compound & space group & system & functional & remark & result \\
\hline
Ir2Si & Pnma & Au substituting for Si, 1 in 8 & DFT-LDA & - & near-Fermi-level density of states (DOS, window half-width ≈ 0.4 eV) 0.576 states/eV per atom \\
tetragonal TiW₂ & I4/mmm & neutral Oᵢ, 27-atom host supercell & HSE06 hybrid DFT & - & near-Fermi-level density of states (DOS, window half-width ≈ 0.4 eV) 0.599 states/eV per atom \\
orthorhombic Pd₃PtCu₂Al₂ & Fmm2 & - & DFT (PBEsol) & - & near-Fermi-level density of states (DOS, window half-width ≈ 0.4 eV) 0.264 states/eV per atom; Voigt–Reuss–Hill shear modulus 68.24 GPa; Young's modulus (Voigt–Reuss–Hill average) 182.9 GPa; highest zone-center phonon frequency of the computed cell 343.0 cm^-1; mixing energy relative to Pt₂CuAl and Pd₂CuAl in the Pmmm structure -5.669 meV atom⁻¹; Poisson's ratio (Voigt–Reuss–Hill average) 0.340 \\
LuPd2Si2 & I4/mmm & neutral Si vacancy, 25-atom cell & optB88-vdW & - & near-Fermi-level density of states (DOS, window half-width ≈ 0.4 eV) 0.502 states/eV per atom \\
tetragonal Sr₄Fe₃IrSi₄ & P4̄m2 & neutral V_Fe (site 3 of 3), 24-atom host supercell & DFT (PBEsol) & - & near-Fermi-level density of states (DOS, window half-width ≈ 0.4 eV) 0.821 states/eV per atom \\
monoclinic Sc₆Se₂S₃ & C2/m & - & r2SCAN meta-GGA & - & near-Fermi-level density of states (DOS, window half-width ≈ 0.4 eV) 0.523 states/eV per atom \\
monoclinic NiAlCu₃ & Cm & - & r2SCAN meta-GGA & - & near-Fermi-level density of states (DOS, window half-width ≈ 0.4 eV) 0.449 states/eV per atom \\
PtCu3 & Pm-3m & Pd substituting for Pt, 1 in 8 & r²SCAN+SOC & - & near-Fermi-level density of states (DOS, window half-width ≈ 0.4 eV) 0.470 states/eV per atom \\
Ni2PTe2 & P63/mmc & Pt substituting for Ni, 1 in 12 & HSE06+D3(BJ) & - & near-Fermi-level density of states (DOS, window half-width ≈ 0.4 eV) 0.406 states/eV per atom \\
tetragonal Nb₅Si₃ (pentaniobium trisilicide) & I4/mcm & Sc_Nb (site 3 of 3), Sc doping level: 5% & OFR2 & - & near-Fermi-level density of states (DOS, window half-width ≈ 0.4 eV) 0.383 states/eV per atom \\
Ta3Ni & Pm-3n & - & WC & - & near-Fermi-level density of states (DOS, window half-width ≈ 0.4 eV) 1.027 states/eV per atom \\
tetragonal WMo₈ & I4/mmm & neutral V_Mo (next to 8 Mo), 27-atom host supercell & HSE06 hybrid DFT & doubtful & near-Fermi-level density of states (DOS, window half-width ≈ 0.4 eV) 0.504 states/eV per atom \\
cubic CrNi₃Te₄ & P4̄3m & - & DFT (PBEsol) & - & near-Fermi-level density of states (DOS, window half-width ≈ 0.4 eV) 0.756 states/eV per atom; spin polarization near the Fermi level -13.23 %; largest local spin magnetic moment μ_spin 1.164 Bohr magnetons \\
orthorhombic Ca₂MgZn₄Al₃ & C222 & Si_Al (5-fold site), 1 out of 9 & HSE03 & - & near-Fermi-level density of states (DOS, window half-width ≈ 0.4 eV) 0.354 states/eV per atom \\
tetragonal Cr₂Pd₉Sb & P4/mmm & neutral V_Pd (site 1 of 4), 24-atom host supercell & HLE17 & - & near-Fermi-level density of states (DOS, window half-width ≈ 0.4 eV) 0.877 states/eV per atom; spin polarization near the Fermi level 42.38 %; net spin magnetization integrated over the cell 17.58 Bohr magnetons; largest local spin magnetic moment μ_spin 4.112 Bohr magnetons \\
trigonal LaNiIn & P31m & - & HSE06 hybrid DFT & - & near-Fermi-level density of states (DOS, window half-width ≈ 0.4 eV) 0.567 states/eV per atom \\